Calculated properties

In2Al5GaP6Sb2 [Cm]; PBEsol; InGa3P3Sb–InAl3P3Sb mixing energy (P3m1 endmembers as reference): 5.258 meV/atom